Relaxed structures from a DFT study of the reaction BH3 → BH2* + H* (dissociative adsorption) on bare cubic TaN(100), distorted

They can include metastable forms and reference structures, such as a clean host or a free molecule. Learned potentials proposed many of the starting structures, and made any amorphous part.

A slab (BH3N48Ta48, net moment 0.4 μB), relaxed in r2SCAN+rVV10 with the first 32 atoms held:
100
Lattice="12.4087 0 0 0 12.4087 0 0 0 20" pbc="T T F"
N 0 0 6
N 3.102 0 6
N 6.204 0 6
N 9.306 0 6
Ta 1.551 1.551 6
Ta 4.653 1.551 6
Ta 7.755 1.551 6
Ta 10.858 1.551 6
N 0 3.102 6
N 3.102 3.102 6
N 6.204 3.102 6
N 9.306 3.102 6
Ta 1.551 4.653 6
Ta 4.653 4.653 6
Ta 7.755 4.653 6
Ta 10.858 4.653 6
N 0 6.204 6
N 3.102 6.204 6
N 6.204 6.204 6
N 9.306 6.204 6
Ta 1.551 7.755 6
Ta 4.653 7.755 6
Ta 7.755 7.755 6
Ta 10.858 7.755 6
N 0 9.306 6
N 3.102 9.306 6
N 6.204 9.306 6
N 9.306 9.306 6
Ta 1.551 10.858 6
Ta 4.653 10.858 6
Ta 7.755 10.858 6
Ta 10.858 10.858 6
N 1.318 1.578 8.043
Ta 3.095 0.206 8.135
N 10.876 1.342 8.11
N 4.879 1.557 8.063
N 7.733 1.796 8.078
Ta 9.484 3.111 8.136
N 1.593 4.409 8.126
N 4.413 4.668 8.115
N 7.97 4.672 8.121
N 10.796 4.896 8.123
Ta 2.876 6.179 8.142
N 4.619 7.55 8.122
N 11.066 7.675 8.121
N 7.565 7.769 8.083
N 1.566 7.935 8.09
Ta 3.283 9.328 8.132
N 7.819 10.676 8.139
N 1.763 10.858 8.114
N 10.634 10.921 8.14
N 4.632 11.106 8.144
Ta 6.37 0.015 8.198
Ta 9.102 0.038 8.152
Ta 3.101 2.892 8.212
Ta 12.267 3.112 8.215
Ta 6.197 3.275 8.227
Ta 6.189 6.053 8.159
Ta 0.17 6.165 8.18
Ta 9.294 6.434 8.158
Ta 9.336 9.157 8.174
Ta 6.11 9.321 8.195
Ta 12.395 9.381 8.196
Ta 0.022 12.229 8.159
Ta 7.699 1.497 10.175
Ta 1.524 1.613 10.231
Ta 4.7 1.649 10.24
Ta 10.936 1.646 10.198
Ta 1.465 4.631 10.201
Ta 4.751 4.566 10.2
Ta 7.683 4.602 10.208
Ta 10.95 4.575 10.205
Ta 1.443 7.819 10.212
Ta 4.764 7.831 10.221
Ta 7.676 7.835 10.211
Ta 10.939 7.855 10.225
Ta 1.376 10.701 10.222
Ta 4.819 10.682 10.234
Ta 7.659 10.722 10.236
Ta 10.934 10.726 10.231
N 3.075 6.224 10.321
N 9.302 6.218 10.328
N 9.293 12.39 10.346
N 9.32 3.109 10.437
N 3.119 9.302 10.414
N 3.103 12.38 10.414
N 12.381 12.377 10.435
N 3.094 3.182 10.455
N 6.204 6.181 10.503
N 12.372 6.214 10.538
N 9.297 9.312 10.538
N 6.184 12.373 10.502
N 0.013 3.104 10.723
N 6.265 3.082 10.667
N 6.218 9.253 10.94
N 12.397 9.282 10.93
B 3.105 0.457 11.86
H 2.087 1.229 12.114
H 4.113 1.237 12.12
H 3.108 12.031 12.736

A slab (BH3N48Ta48, net moment 0.4 μB), relaxed in r2SCAN+rVV10 with the first 32 atoms held:
100
Lattice="12.4087 0 0 0 12.4087 0 0 0 20" pbc="T T F"
N 0 0 6
N 3.102 0 6
N 6.204 0 6
N 9.306 0 6
Ta 1.551 1.551 6
Ta 4.653 1.551 6
Ta 7.755 1.551 6
Ta 10.858 1.551 6
N 0 3.102 6
N 3.102 3.102 6
N 6.204 3.102 6
N 9.306 3.102 6
Ta 1.551 4.653 6
Ta 4.653 4.653 6
Ta 7.755 4.653 6
Ta 10.858 4.653 6
N 0 6.204 6
N 3.102 6.204 6
N 6.204 6.204 6
N 9.306 6.204 6
Ta 1.551 7.755 6
Ta 4.653 7.755 6
Ta 7.755 7.755 6
Ta 10.858 7.755 6
N 0 9.306 6
N 3.102 9.306 6
N 6.204 9.306 6
N 9.306 9.306 6
Ta 1.551 10.858 6
Ta 4.653 10.858 6
Ta 7.755 10.858 6
Ta 10.858 10.858 6
N 7.521 7.731 8.045
N 7.771 1.369 8.089
N 1.359 1.541 8.084
N 4.862 1.628 8.121
N 10.823 1.757 8.123
Ta 9.081 3.128 8.143
N 4.597 4.409 8.125
N 1.766 4.63 8.12
N 10.618 4.643 8.115
N 7.796 4.894 8.126
Ta 3.281 6.189 8.13
N 1.535 7.511 8.08
N 11.082 7.744 8.062
N 4.667 7.963 8.115
Ta 9.3 9.1 8.133
Ta 2.897 9.271 8.15
N 10.838 10.608 8.145
N 4.428 10.798 8.14
N 7.966 10.855 8.113
N 1.609 11.038 8.138
Ta 9.489 12.387 8.132
Ta 3.129 0.15 8.175
Ta 3.092 2.87 8.158
Ta 6.374 3.137 8.182
Ta 12.391 3.254 8.154
Ta 12.404 6.033 8.233
Ta 6.066 6.193 8.218
Ta 9.304 6.415 8.212
Ta 0.163 9.288 8.203
Ta 6.222 9.485 8.159
Ta 6.191 12.332 8.196
Ta 12.313 12.395 8.197
Ta 1.474 1.47 10.211
Ta 4.736 1.452 10.226
Ta 7.646 1.489 10.211
Ta 10.967 1.476 10.221
Ta 1.474 4.708 10.208
Ta 4.746 4.734 10.207
Ta 7.668 4.68 10.203
Ta 10.954 4.742 10.202
Ta 4.738 7.656 10.201
Ta 7.724 7.689 10.233
Ta 10.905 7.659 10.242
Ta 1.489 7.814 10.177
Ta 1.456 10.991 10.236
Ta 4.729 10.99 10.231
Ta 7.581 11.015 10.222
Ta 11.024 11.033 10.235
N 3.098 3.088 10.325
N 9.281 3.082 10.321
N 3.086 9.323 10.343
N 9.323 0.004 10.412
N 3.118 6.2 10.428
N 6.176 9.338 10.435
N 9.304 9.334 10.411
N 0 3.126 10.5
N 6.167 3.094 10.539
N 9.298 6.125 10.455
N 12.385 9.344 10.509
N 3.093 12.404 10.54
N 0.06 6.226 10.671
N 6.217 6.2 10.738
N 6.194 0.025 10.929
N 0.014 0.054 10.937
B 9.307 8.85 11.859
H 8.291 8.079 12.115
H 10.316 8.071 12.119
H 9.314 9.689 12.731

A slab (BH3N48Ta48, net moment 0.4 μB), relaxed in r2SCAN+rVV10 with the first 32 atoms held:
100
Lattice="12.4087 0 0 0 12.4087 0 0 0 20" pbc="T T F"
N 0 0 6
N 3.102 0 6
N 6.204 0 6
N 9.306 0 6
Ta 1.551 1.551 6
Ta 4.653 1.551 6
Ta 7.755 1.551 6
Ta 10.858 1.551 6
N 0 3.102 6
N 3.102 3.102 6
N 6.204 3.102 6
N 9.306 3.102 6
Ta 1.551 4.653 6
Ta 4.653 4.653 6
Ta 7.755 4.653 6
Ta 10.858 4.653 6
N 0 6.204 6
N 3.102 6.204 6
N 6.204 6.204 6
N 9.306 6.204 6
Ta 1.551 7.755 6
Ta 4.653 7.755 6
Ta 7.755 7.755 6
Ta 10.858 7.755 6
N 0 9.306 6
N 3.102 9.306 6
N 6.204 9.306 6
N 9.306 9.306 6
Ta 1.551 10.858 6
Ta 4.653 10.858 6
Ta 7.755 10.858 6
Ta 10.858 10.858 6
N 10.861 1.337 8.115
N 4.876 1.487 8.13
N 1.368 1.553 8.09
N 7.762 1.756 8.085
Ta 9.495 3.099 8.134
N 1.625 4.428 8.125
N 7.963 4.634 8.11
N 4.447 4.701 8.131
N 10.807 4.882 8.138
N 4.637 7.55 8.113
N 11.051 7.658 8.126
N 7.567 7.791 8.084
N 1.578 7.922 8.077
Ta 3.272 9.33 8.125
N 7.825 10.649 8.129
N 1.753 10.871 8.088
N 10.647 10.9 8.135
N 4.63 11.099 8.129
Ta 9.098 0.009 8.151
Ta 3.106 0.216 8.163
Ta 3.145 2.927 8.175
Ta 12.315 3.111 8.199
Ta 6.191 3.207 8.212
Ta 6.225 6.061 8.16
Ta 0.175 6.176 8.192
Ta 2.881 6.193 8.173
Ta 9.266 6.398 8.156
Ta 9.343 9.145 8.184
Ta 6.101 9.328 8.207
Ta 0.011 9.361 8.216
Ta 0.018 12.229 8.18
Ta 6.391 12.394 8.183
Ta 1.471 1.648 10.211
Ta 7.669 1.602 10.198
Ta 4.745 1.65 10.222
Ta 10.97 1.667 10.22
Ta 4.754 4.541 10.224
Ta 1.447 4.561 10.222
Ta 7.642 4.566 10.209
Ta 10.993 4.558 10.232
Ta 7.69 7.849 10.207
Ta 10.925 7.85 10.221
Ta 4.778 7.86 10.213
Ta 4.784 10.765 10.219
Ta 7.653 10.763 10.225
Ta 10.917 10.751 10.222
N 3.102 0.017 10.301
N 3.091 6.207 10.29
N 9.321 6.231 10.313
Ta 1.428 7.881 10.305
Ta 1.427 10.732 10.294
N 9.301 12.402 10.316
N 9.332 3.12 10.419
N 3.164 9.317 10.353
N 6.19 0.006 10.527
N 3.102 3.121 10.507
N 6.192 6.188 10.475
N 12.378 6.211 10.525
N 9.288 9.328 10.534
N 12.384 12.397 10.461
N 0.005 3.089 10.906
N 6.231 3.096 10.859
N 6.209 9.294 10.885
N 12.29 9.323 11.12
H 1.556 8.272 12.268
B 0.762 9.321 12.333
H 1.55 10.37 12.269
H 0.322 9.318 13.451

A slab (BH3N48Ta48, net moment 0.8 μB), relaxed in r2SCAN+rVV10 with the first 32 atoms held:
100
Lattice="12.4087 0 0 0 12.4087 0 0 0 20" pbc="T T F"
N 0 0 6
N 3.102 0 6
N 6.204 0 6
N 9.306 0 6
Ta 1.551 1.551 6
Ta 4.653 1.551 6
Ta 7.755 1.551 6
Ta 10.858 1.551 6
N 0 3.102 6
N 3.102 3.102 6
N 6.204 3.102 6
N 9.306 3.102 6
Ta 1.551 4.653 6
Ta 4.653 4.653 6
Ta 7.755 4.653 6
Ta 10.858 4.653 6
N 0 6.204 6
N 3.102 6.204 6
N 6.204 6.204 6
N 9.306 6.204 6
Ta 1.551 7.755 6
Ta 4.653 7.755 6
Ta 7.755 7.755 6
Ta 10.858 7.755 6
N 0 9.306 6
N 3.102 9.306 6
N 6.204 9.306 6
N 9.306 9.306 6
Ta 1.551 10.858 6
Ta 4.653 10.858 6
Ta 7.755 10.858 6
Ta 10.858 10.858 6
Ta 6.342 0.004 8.113
N 10.894 1.364 8.11
N 1.51 1.743 8.099
N 7.741 1.725 8.144
Ta 6.059 3.103 8.111
N 1.509 4.461 8.111
N 4.66 4.829 8.142
N 10.918 4.83 8.091
Ta 6.342 6.209 8.12
N 10.914 7.585 8.08
N 7.75 7.924 8.139
N 1.506 7.959 8.102
Ta 6.059 9.316 8.111
N 1.509 10.677 8.112
N 4.657 11.034 8.137
N 10.896 11.056 8.101
Ta 0.209 0.006 8.157
Ta 2.948 0.005 8.205
Ta 9.211 0.001 8.236
N 4.658 1.384 8.159
Ta 3.193 3.102 8.239
Ta 9.457 3.113 8.211
Ta 12.188 3.096 8.172
N 7.745 4.491 8.163
Ta 0.219 6.209 8.155
Ta 2.959 6.21 8.198
Ta 9.264 6.2 8.238
N 4.662 7.59 8.162
Ta 3.192 9.308 8.238
Ta 9.457 9.306 8.21
Ta 12.188 9.323 8.172
N 7.739 10.691 8.161
Ta 7.884 1.437 10.242
Ta 10.744 1.478 10.225
Ta 1.669 1.603 10.215
Ta 4.54 1.66 10.243
Ta 4.527 4.548 10.237
Ta 1.662 4.585 10.216
Ta 7.843 4.749 10.238
Ta 7.845 7.655 10.226
Ta 1.664 7.82 10.211
Ta 4.529 7.85 10.247
Ta 4.538 10.737 10.232
Ta 1.668 10.802 10.221
Ta 10.741 10.931 10.22
N 12.384 3.103 10.343
Ta 10.718 4.78 10.312
N 0.065 6.203 10.312
Ta 10.721 7.636 10.305
N 12.383 9.307 10.342
Ta 7.882 10.97 10.25
N 0.039 0 10.38
N 6.217 0.001 10.356
N 6.203 3.115 10.353
N 6.189 6.204 10.364
N 6.204 9.293 10.351
N 9.261 9.308 10.55
N 3.151 -0.001 10.56
N 9.263 3.103 10.552
N 3.132 6.202 10.56
N 9.333 0.001 10.905
N 3.067 3.097 10.87
N 3.067 9.308 10.871
N 9.183 6.212 11.141
H 10.867 5.169 12.279
B 10.077 6.215 12.347
H 10.869 7.259 12.272
H 9.645 6.22 13.467

A slab (BH3N48Ta48, net moment 0.6 μB), relaxed in r2SCAN+rVV10 with the first 32 atoms held:
100
Lattice="12.4087 0 0 0 12.4087 0 0 0 20" pbc="T T F"
N 0 0 6
N 3.102 0 6
N 6.204 0 6
N 9.306 0 6
Ta 1.551 1.551 6
Ta 4.653 1.551 6
Ta 7.755 1.551 6
Ta 10.858 1.551 6
N 0 3.102 6
N 3.102 3.102 6
N 6.204 3.102 6
N 9.306 3.102 6
Ta 1.551 4.653 6
Ta 4.653 4.653 6
Ta 7.755 4.653 6
Ta 10.858 4.653 6
N 0 6.204 6
N 3.102 6.204 6
N 6.204 6.204 6
N 9.306 6.204 6
Ta 1.551 7.755 6
Ta 4.653 7.755 6
Ta 7.755 7.755 6
Ta 10.858 7.755 6
N 0 9.306 6
N 3.102 9.306 6
N 6.204 9.306 6
N 9.306 9.306 6
Ta 1.551 10.858 6
Ta 4.653 10.858 6
Ta 7.755 10.858 6
Ta 10.858 10.858 6
Ta 0.166 0.014 8.118
Ta 6.417 -0.001 8.138
N 4.699 1.359 8.125
N 1.557 1.739 8.133
N 7.703 1.738 8.108
Ta 12.265 3.108 8.124
N 1.546 4.503 8.133
N 7.709 4.48 8.122
N 10.869 4.827 8.13
N 4.665 4.865 8.107
Ta 0.146 6.247 8.133
Ta 6.4 6.224 8.138
N 4.667 7.576 8.134
N 10.847 7.599 8.078
N 1.586 7.949 8.069
N 7.744 7.963 8.103
Ta 6.017 9.317 8.129
Ta 12.263 9.28 8.134
N 7.749 10.667 8.129
N 10.89 11.029 8.131
N 4.7 11.056 8.113
Ta 9.178 0.003 8.204
N 10.881 1.378 8.17
Ta 3.248 3.106 8.206
Ta 6.004 3.114 8.153
Ta 9.392 3.09 8.214
Ta 9.171 6.222 8.215
Ta 3.248 9.315 8.229
N 1.541 10.69 8.163
Ta 3.004 12.407 8.24
Ta 2.955 6.215 8.266
Ta 9.446 9.294 8.288
Ta 1.645 1.445 10.225
Ta 4.56 1.507 10.218
Ta 7.859 1.618 10.227
Ta 7.866 4.548 10.223
Ta 10.693 4.478 10.239
Ta 4.624 4.597 10.193
Ta 7.821 7.727 10.194
Ta 4.575 7.798 10.212
Ta 10.754 10.764 10.222
Ta 1.651 10.944 10.24
Ta 4.541 10.871 10.212
Ta 7.808 10.874 10.208
Ta 10.723 1.631 10.258
Ta 1.69 4.703 10.327
N 12.29 6.183 10.334
Ta 1.638 7.634 10.286
N 0.012 9.309 10.339
N 6.221 0.007 10.382
N 6.184 3.07 10.432
N 12.392 3.076 10.357
N 6.251 6.181 10.366
Ta 10.712 7.888 10.417
N 6.159 9.32 10.399
N 0.001 12.404 10.362
N 9.322 6.171 10.516
N 3.073 3.095 10.601
N 3.277 6.18 10.597
N 3.048 9.301 10.579
N 9.327 12.404 10.585
N 9.166 9.354 10.653
N 3.142 12.407 10.798
N 9.264 3.065 10.954
B 0.5 6.054 11.747
H 1.091 7.178 12.103
H 10.741 8.033 12.194
H 12.213 5.765 12.685

A slab (BH3N48Ta48, net moment 0.7 μB), relaxed in r2SCAN+rVV10 with the first 32 atoms held:
100
Lattice="12.4087 0 0 0 12.4087 0 0 0 20" pbc="T T F"
N 0 0 6
N 3.102 0 6
N 6.204 0 6
N 9.306 0 6
Ta 1.551 1.551 6
Ta 4.653 1.551 6
Ta 7.755 1.551 6
Ta 10.858 1.551 6
N 0 3.102 6
N 3.102 3.102 6
N 6.204 3.102 6
N 9.306 3.102 6
Ta 1.551 4.653 6
Ta 4.653 4.653 6
Ta 7.755 4.653 6
Ta 10.858 4.653 6
N 0 6.204 6
N 3.102 6.204 6
N 6.204 6.204 6
N 9.306 6.204 6
Ta 1.551 7.755 6
Ta 4.653 7.755 6
Ta 7.755 7.755 6
Ta 10.858 7.755 6
N 0 9.306 6
N 3.102 9.306 6
N 6.204 9.306 6
N 9.306 9.306 6
Ta 1.551 10.858 6
Ta 4.653 10.858 6
Ta 7.755 10.858 6
Ta 10.858 10.858 6
Ta 0.145 0.009 8.123
N 4.703 1.38 8.121
N 7.708 1.756 8.105
Ta 5.989 3.12 8.134
Ta 12.245 3.106 8.119
N 7.702 4.47 8.134
N 10.864 4.839 8.14
N 4.656 4.863 8.105
Ta 0.142 6.248 8.137
Ta 6.386 6.215 8.13
N 4.664 7.567 8.138
N 10.81 7.577 8.056
N 1.564 7.925 8.085
N 7.748 7.953 8.103
Ta 6.008 9.302 8.14
Ta 12.265 9.27 8.136
N 1.538 10.698 8.133
N 7.742 10.662 8.129
N 4.701 11.044 8.108
N 10.869 11.023 8.133
Ta 3.019 0.023 8.213
Ta 6.404 0.002 8.154
Ta 9.168 0.005 8.209
N 10.854 1.382 8.153
N 1.529 1.741 8.159
Ta 3.227 3.113 8.205
Ta 9.401 3.115 8.24
N 1.518 4.506 8.159
Ta 9.152 6.203 8.23
Ta 3.24 9.3 8.208
Ta 2.962 6.233 8.299
Ta 9.457 9.316 8.267
Ta 4.552 1.477 10.235
Ta 7.849 1.579 10.206
Ta 10.769 1.648 10.234
Ta 4.593 4.627 10.196
Ta 7.861 4.627 10.225
Ta 10.749 4.559 10.228
Ta 1.646 4.744 10.238
Ta 7.835 7.7 10.193
Ta 4.59 7.763 10.215
Ta 7.782 10.902 10.205
Ta 1.714 11.031 10.24
Ta 4.539 10.963 10.215
Ta 1.691 1.465 10.257
N 12.394 6.208 10.339
Ta 10.779 7.878 10.282
N 0.121 9.334 10.339
Ta 10.717 10.809 10.33
N 0.019 0.031 10.361
N 6.224 0.031 10.437
N 6.186 3.094 10.378
N 12.406 3.109 10.367
N 6.249 6.191 10.405
Ta 1.7 7.625 10.424
N 6.156 9.33 10.363
N 3.09 9.337 10.511
N 9.336 0.004 10.611
N 3.079 3.103 10.587
N 9.359 6.208 10.571
N 9.131 9.323 10.591
N 3.238 6.148 10.665
N 9.264 3.096 10.793
N 3.142 0.036 10.961
B 11.902 9.458 11.749
H 11.312 8.328 12.099
H 1.669 7.482 12.201
H 0.182 9.742 12.694

A slab (BH3N48Ta48, net moment 0.3 μB), relaxed in r2SCAN+rVV10 with the first 32 atoms held:
100
Lattice="12.4087 0 0 0 12.4087 0 0 0 20" pbc="T T F"
N 0 0 6
N 3.102 0 6
N 6.204 0 6
N 9.306 0 6
Ta 1.551 1.551 6
Ta 4.653 1.551 6
Ta 7.755 1.551 6
Ta 10.858 1.551 6
N 0 3.102 6
N 3.102 3.102 6
N 6.204 3.102 6
N 9.306 3.102 6
Ta 1.551 4.653 6
Ta 4.653 4.653 6
Ta 7.755 4.653 6
Ta 10.858 4.653 6
N 0 6.204 6
N 3.102 6.204 6
N 6.204 6.204 6
N 9.306 6.204 6
Ta 1.551 7.755 6
Ta 4.653 7.755 6
Ta 7.755 7.755 6
Ta 10.858 7.755 6
N 0 9.306 6
N 3.102 9.306 6
N 6.204 9.306 6
N 9.306 9.306 6
Ta 1.551 10.858 6
Ta 4.653 10.858 6
Ta 7.755 10.858 6
Ta 10.858 10.858 6
Ta 6.425 0.002 8.13
N 4.74 1.379 8.116
N 10.961 1.387 8.1
N 1.496 1.778 8.123
N 7.709 1.761 8.142
Ta 6.04 3.157 8.149
N 1.557 4.462 8.124
N 7.787 4.476 8.149
N 4.53 4.855 8.096
N 10.742 4.871 8.085
Ta 9.064 6.242 8.109
N 4.536 7.577 8.114
N 1.58 7.963 8.136
N 7.745 7.978 8.139
Ta 12.264 9.275 8.138
N 1.554 10.68 8.071
N 7.701 10.661 8.141
N 10.958 11.031 8.084
N 4.709 11.07 8.085
Ta 0.229 12.404 8.15
Ta 2.989 0.01 8.239
Ta 9.245 0.001 8.177
Ta 3.257 3.086 8.167
Ta 9.455 3.088 8.167
Ta 12.226 3.159 8.177
Ta 0.052 6.242 8.213
Ta 2.86 6.214 8.166
Ta 6.252 6.215 8.197
N 10.76 7.614 8.154
Ta 6.014 9.292 8.175
Ta 3.266 9.353 8.206
Ta 9.45 9.355 8.168
Ta 7.918 1.445 10.247
Ta 10.745 1.435 10.207
Ta 1.651 1.48 10.205
Ta 4.596 1.594 10.191
Ta 10.894 4.556 10.169
Ta 1.501 4.718 10.212
Ta 4.728 4.753 10.204
Ta 7.598 4.764 10.234
Ta 4.734 7.69 10.22
Ta 7.587 7.677 10.226
Ta 4.62 10.879 10.183
Ta 7.873 10.975 10.234
Ta 10.685 10.999 10.205
Ta 1.391 7.641 10.28
Ta 10.921 7.605 10.328
N 12.385 9.454 10.337
N 0.014 0.009 10.391
N 6.246 0.038 10.402
N 0 3.018 10.417
N 6.212 3.093 10.436
N 9.252 6.204 10.406
N 3.077 9.259 10.387
N 9.285 9.268 10.382
Ta 1.713 11.013 10.393
N 9.268 3.131 10.459
N 3.093 3.183 10.454
N 3.059 6.228 10.453
N 6.221 9.374 10.462
N 3.25 0.072 10.646
N 12.324 6.023 10.662
N 6.152 6.211 10.901
N 9.304 0.009 10.994
B 12.266 8.839 11.737
H 0.981 8.297 12.111
H 1.706 11.107 12.177
H 11.875 9.489 12.672

A slab (BH3N48Ta48, net moment 0.6 μB), relaxed in r2SCAN+rVV10 with the first 32 atoms held:
100
Lattice="12.4087 0 0 0 12.4087 0 0 0 20" pbc="T T F"
N 0 0 6
N 3.102 0 6
N 6.204 0 6
N 9.306 0 6
Ta 1.551 1.551 6
Ta 4.653 1.551 6
Ta 7.755 1.551 6
Ta 10.858 1.551 6
N 0 3.102 6
N 3.102 3.102 6
N 6.204 3.102 6
N 9.306 3.102 6
Ta 1.551 4.653 6
Ta 4.653 4.653 6
Ta 7.755 4.653 6
Ta 10.858 4.653 6
N 0 6.204 6
N 3.102 6.204 6
N 6.204 6.204 6
N 9.306 6.204 6
Ta 1.551 7.755 6
Ta 4.653 7.755 6
Ta 7.755 7.755 6
Ta 10.858 7.755 6
N 0 9.306 6
N 3.102 9.306 6
N 6.204 9.306 6
N 9.306 9.306 6
Ta 1.551 10.858 6
Ta 4.653 10.858 6
Ta 7.755 10.858 6
Ta 10.858 10.858 6
Ta 6.393 0.008 8.129
N 4.663 1.36 8.129
N 1.514 1.718 8.131
N 7.706 1.751 8.112
Ta 5.991 3.101 8.138
Ta 12.241 3.114 8.117
N 7.711 4.461 8.125
N 4.704 4.839 8.107
N 10.853 4.842 8.134
Ta 0.146 6.209 8.123
N 4.703 7.582 8.122
N 10.867 7.607 8.133
N 1.538 7.93 8.13
N 7.742 7.966 8.108
Ta 6.009 9.329 8.138
Ta 12.264 9.356 8.136
N 1.568 10.701 8.077
N 7.745 10.677 8.133
N 4.663 11.066 8.102
N 10.813 11.05 8.064
Ta 0.142 12.375 8.136
Ta 9.158 0.01 8.227
N 10.868 1.382 8.164
Ta 3.23 3.102 8.203
Ta 9.405 3.1 8.239
N 1.528 4.478 8.169
Ta 3.017 6.191 8.213
Ta 6.406 6.215 8.152
Ta 9.162 6.21 8.202
Ta 3.239 9.323 8.214
Ta 9.454 9.316 8.267
Ta 2.963 12.396 8.29
Ta 1.655 1.457 10.222
Ta 4.599 1.565 10.208
Ta 7.866 1.563 10.211
Ta 10.756 1.636 10.241
Ta 10.762 4.545 10.225
Ta 7.848 4.608 10.218
Ta 4.548 4.721 10.226
Ta 1.716 7.58 10.239
Ta 4.543 7.648 10.222
Ta 7.787 7.698 10.194
Ta 4.591 10.829 10.193
Ta 7.834 10.901 10.211
N 12.396 0.002 10.341
Ta 1.686 4.733 10.258
Ta 10.72 7.802 10.328
N 0.121 9.281 10.336
Ta 10.778 10.734 10.286
N 6.25 0.013 10.4
N 6.187 3.109 10.38
N 12.407 3.096 10.362
N 0.018 6.177 10.356
N 6.225 6.171 10.43
N 6.159 9.282 10.365
Ta 1.698 10.988 10.417
N 3.089 9.273 10.515
N 3.081 3.097 10.584
N 9.336 6.195 10.601
N 9.134 9.282 10.595
N 9.361 12.401 10.577
N 3.242 0.046 10.656
N 9.264 3.099 10.799
N 3.144 6.167 10.956
B 11.908 9.153 11.748
H 11.316 10.277 12.103
H 1.669 11.133 12.194
H 0.194 8.864 12.688
